First-principles data

CuPd(110)/TaN(110) (rock salt type) stack by r2SCAN+rVV10 → equilibrium interface separation d_eq 2.01 Å
Si(110) on top of HfSiO4(110), coincidence cell 2 by r2SCAN+rVV10 with HSE06 band edges → E_v(Si) - E_v(HfSiO4) 5.21 eV, E_c(Si) - E_c(HfSiO4) -0.960 eV
TiN(100) deposited on SrNiF6(11-20) by r2SCAN+rVV10 with HSE06 band edges (remark: this method failed a lab check: a barrier's change between two metals on one substrate) → barrier height Φ_Bn 0.491 eV, barrier height Φ_Bp 3.34 eV
Pm-3m Sr3BiN(110) on F-43m InP(110) by r2SCAN+rVV10 → interfacial work of separation 0.649 J m-2, smallest cross-interface atomic separation 2.89 Å, interface dipole Δ -2.39 eV
Sb2AsS2(20-1) on top of Ge(110) by r2SCAN+rVV10 with HSE06 band edges → E_v(Sb2AsS2) - E_v(Ge) -0.155 eV, E_c(Sb2AsS2) - E_c(Ge) -0.220 eV
PtF4(100)/MoSe2(0001) interface, coincidence cell 2 by r2SCAN+rVV10 → interfacial work of separation 0.548 J m-2, smallest cross-interface atomic separation 2.78 Å, interface dipole Δ 4.06 eV
ScPd3(110)/AlInP2(100) [zincblende (110)] interface, coincidence cell 4 by r2SCAN+rVV10 → smallest cross-interface atomic separation 2.31 Å, interface dipole Δ -0.479 eV
Al(111)/CuMnAs(100) interface, coincidence cell 2 by r2SCAN+rVV10 → interfacial work of separation 1.86 J m-2, smallest cross-interface atomic separation 2.52 Å, contact potential difference V_CPD -0.237 eV
Ag(100)/rhombohedral InSe(0001) interface by r2SCAN+rVV10 → smallest cross-interface atomic separation 2.80 Å, interface dipole Δ 0.00441 eV
monolayer CH stacked on monolayer ZrSe2 by r2SCAN+rVV10 (remark: unreliable, as it has next to no gap) → interlayer binding energy 13.7 meV/Å², interface spacing 2.77 Å, interface dipole Δ -0.444 eV
rhombohedral Zn2InSbO6 (R3) by G0W0 from r2SCAN, before the exciton → calculated fundamental gap from G0W0 without electron–hole interaction 3.53 eV
Fm-3m Ir(110) on I4/m Ga2Te5(101) by r2SCAN+rVV10 with HSE06 band edges (remark: this method failed a lab check: a barrier's change between two metals on one substrate) → barrier height Φ_Bn 1.04 eV, barrier height Φ_Bp 0.457 eV